With r²SCAN, we obtain for YNi3B2 (P6/mmm) a magnetization M of 0.00 μB/atom. With HSE, we obtain for Ge3Mo2O12 (P2/m) a computed minimum direct band gap of 2.61 eV and a computed band gap in the presence of spin-orbit coupling of 2.61 eV. Calculations on Cs3Ta2As4O12Cl (P-3) with r²SCAN yield an enthalpy of formation of -2.05 eV per atom. Calculations on HfY10N12 (Cm) with r²SCAN yield a shear modulus G of 113 GPa and a Young's modulus (Y) of 275 GPa. Calculations on a (1 0 0) slab of InLiO2 (I4_1/amd) with r²SCAN yield an ionization energy of 5.63 eV. With r²SCAN, we obtain for a (0001) slab of Al2NiSe (R-3m) (spin polarisation off) a work function φ of 6.59 eV. With r2SCAN+rVV10, we obtain for AlCdSbS (R3m) a K0 of 57 GPa. With r2SCAN+rVV10, we obtain for MgTeO3 (P6322) a shear modulus G of 28 GPa and a Young's modulus (Y) of 67 GPa. Calculations on the (110) surface of SrCo2O4 (Pnma) (no spin) with r²SCAN yield a specific surface energy of 1.69 J/m^2. With r2SCAN+rVV10, we obtain for ZrIn4Se2S6 (R3m) a magnetization M of 0.00 μB/atom. With r2SCAN+rVV10, we obtain for SnCs2S3 (C2/m) a mean atomic volume of 35.7 Å³/atom. With HSE, we obtain for Y2Ca9O12 (C2/m) a mean atomic volume of 14.2 Å³/atom.